FrRb2Ga9 intermetallic [I-4m2] | DFT (r2SCAN) | mean Bader basin volume (Fr): 36.7 Å³ | mean Bader basin volume (Rb): 26.8 Å³ | mean Bader basin volume (Ga): 23.9 Å³
Ca5Ag12Zn2 intermetallic [C2/m] | DFT (r2SCAN) | mean Bader basin volume (Ca): 14.7 Å³ | mean Bader basin volume (Ag): 24.8 Å³ | mean Bader basin volume (Zn): 16.5 Å³
Mg2CoSi2 (magnesium cobalt silicide) [C2/m] | DFT (r2SCAN) | mean Bader basin volume (Mg): 6.1 Å³ | mean Bader basin volume (Co): 17.3 Å³ | mean Bader basin volume (Si): 24.1 Å³
BeGeP2 [I-42d] | DFT (r2SCAN) | mean Bader basin volume (Be): 2.3 Å³ | mean Bader basin volume (Ge): 16.1 Å³ | mean Bader basin volume (P): 25.7 Å³
Y3TaO7 (yttrium tantalum oxide) [P-1] | DFT (r2SCAN) | mean Bader basin volume (Y): 12.5 Å³ | mean Bader basin volume (Ta): 9.0 Å³ | mean Bader basin volume (O): 14.2 Å³
FeRu5 [Amm2] | DFT (r2SCAN) | mean Bader basin volume (Fe): 10.4 Å³ | mean Bader basin volume (Ru): 13.8 Å³
EuNaBO3 [C2/m] | DFT (r2SCAN) | mean Bader basin volume (Na): 7.4 Å³ | mean Bader basin volume (Eu): 18.1 Å³ | mean Bader basin volume (B): 1.7 Å³ | mean Bader basin volume (O): 15.1 Å³
CoCuSn4 intermetallic [P4/mmm] | DFT (r2SCAN) | mean Bader basin volume (Co): 15.0 Å³ | mean Bader basin volume (Cu): 15.5 Å³ | mean Bader basin volume (Sn): 23.4 Å³
In3Na4SbSe8 [R-3m] | r2SCAN+rVV10 | mean Bader basin volume (Na): 9.6 Å³ | mean Bader basin volume (In): 16.7 Å³ | mean Bader basin volume (Sb): 21.2 Å³ | mean Bader basin volume (Se): 34.5 Å³
LaPdPt intermetallic [Cmcm] | DFT (r2SCAN) | mean Bader basin volume (La): 20.3 Å³ | mean Bader basin volume (Pd): 19.9 Å³ | mean Bader basin volume (Pt): 22.9 Å³
Ba2CaYSe4 (barium calcium yttrium selenide) [P2/m] | r2SCAN+rVV10 | mean Bader basin volume (Ba): 27.8 Å³ | mean Bader basin volume (Ca): 14.1 Å³ | mean Bader basin volume (Y): 16.4 Å³ | mean Bader basin volume (Se): 37.4 Å³
Mn12Rh4N [P2/m] | DFT (r2SCAN) | mean Bader basin volume (Mn): 12.0 Å³ | mean Bader basin volume (Rh): 19.4 Å³ | mean Bader basin volume (N): 9.6 Å³
Ba2ScHfSe6 (barium scandium hafnium selenide) [Fm-3m] | r2SCAN+rVV10 | mean Bader basin volume (Ba): 29.2 Å³ | mean Bader basin volume (Sc): 10.0 Å³ | mean Bader basin volume (Hf): 12.5 Å³ | mean Bader basin volume (Se): 33.4 Å³
K3Na2AlF9 [P-3m1] | DFT (r2SCAN) | mean Bader basin volume (K): 18.9 Å³ | mean Bader basin volume (Na): 7.2 Å³ | mean Bader basin volume (Al): 3.0 Å³ | mean Bader basin volume (F): 15.0 Å³
Pb5(PO4)3F [P63/m] | DFT (r2SCAN) | mean Bader basin volume (Pb): 21.2 Å³ | mean Bader basin volume (P): 2.9 Å³ | mean Bader basin volume (O): 15.2 Å³ | mean Bader basin volume (F): 17.7 Å³
NaLaTe2O6 [C2/c] | DFT (r2SCAN) | mean Bader basin volume (Na): 8.6 Å³ | mean Bader basin volume (La): 18.6 Å³ | mean Bader basin volume (Te): 18.0 Å³ | mean Bader basin volume (O): 14.6 Å³
La2Rh4In3 intermetallic [Cmce] | DFT (r2SCAN) | mean Bader basin volume (La): 21.5 Å³ | mean Bader basin volume (Rh): 21.0 Å³ | mean Bader basin volume (In): 19.4 Å³
C25H27N3O4 [P1] | r2SCAN+rVV10 | mean Bader basin volume (C): 9.7 Å³ | mean Bader basin volume (H): 6.4 Å³ | mean Bader basin volume (O): 16.7 Å³ | mean Bader basin volume (N): 11.8 Å³
CsNiO2 (cesium nickel oxide) [C2/m] | r2SCAN+U | mean Bader basin volume (Cs): 36.9 Å³ | mean Bader basin volume (Ni): 13.0 Å³ | mean Bader basin volume (O): 16.2 Å³
La2Ti3O9 (lanthanum titanium oxide) [C2/m] | DFT (r2SCAN) | mean Bader basin volume (La): 17.1 Å³ | mean Bader basin volume (Ti): 6.8 Å³ | mean Bader basin volume (O): 13.1 Å³
CsAgThS3 (cesium silver thorium sulfide) [Cmcm] | r2SCAN+rVV10 | mean Bader basin volume (Cs): 36.7 Å³ | mean Bader basin volume (Ag): 19.9 Å³ | mean Bader basin volume (Th): 20.7 Å³ | mean Bader basin volume (S): 30.9 Å³
C8H20Cu3N2O14P4 [P-1] | r2SCAN+rVV10 | mean Bader basin volume (N): 10.8 Å³ | mean Bader basin volume (H): 5.2 Å³ | mean Bader basin volume (Cu): 11.0 Å³ | mean Bader basin volume (C): 8.5 Å³ | mean Bader basin volume (P): 3.4 Å³ | mean Bader basin volume (O): 15.8 Å³
wurtzite mercury telluride [P63mc] | r2SCAN+rVV10 | mean Bader basin volume (Hg): 29.9 Å³ | mean Bader basin volume (Te): 39.5 Å³
RbAgPuSe2S [P21/m] | r2SCAN+rVV10 | mean Bader basin volume (Rb): 28.2 Å³ | mean Bader basin volume (Ag): 20.0 Å³ | mean Bader basin volume (Pu): 19.5 Å³ | mean Bader basin volume (Se): 35.1 Å³ | mean Bader basin volume (S): 30.2 Å³